DFT results

DFT-r2SCAN predicts that Al2Ta4C3(01-13) surface in P-3m1 has an E_surf of 1.73 J/m2. r2SCAN+rVV10 gives Pt2Sr3 in R-3 a modulus of rigidity of 19 GPa and a Young's modulus E of 49 GPa. DFT-r2SCAN predicts that CrB-type NbB(010) surface in Cmcm (remark: on (010), with the saddle 0.66 eV below the gas) has a kinetic barrier to dissociative adsorption of NH3 gas with the r2SCAN meta-GGA of 0.00 eV. DFT-HSE06 predicts that Mo6CaNa2Se8 in P1 has a calculated E_g (direct) of 1.88 eV and a calculated electronic band gap E_g with SOC included of 1.75 eV. r2SCAN+U gives FeCaO4 in I41/amd a formation enthalpy of -1.64 eV per atom. the study of a defect in HSE06 (on r2SCAN's structures) gives F on O's site in LaMoO4Cl in P21/c an E_C − E_D of the dopant (HSE06) of 1.46 eV and a HSE06 depth of the defect's deepest level from the nearer band edge of 1.46 eV. DFT-r2SCAN predicts that Tl2La3 in P4/mbm (remark: the magnetic order is undecided) has a max. atomic moment of 0.07 μB, a saturation magnetisation μ_0M_s of 0.04 T, a magnitude of the spin polarisation P at the Fermi energy of 25 % and an E(lowest non-FM order) − E(FM) of 3 meV per magnetic atom. r2SCAN+rVV10 gives WTl2O4(0001) surface in P-3m1 (a different cut) (remark: may be polar) an E_surf of 0.48 J/m2.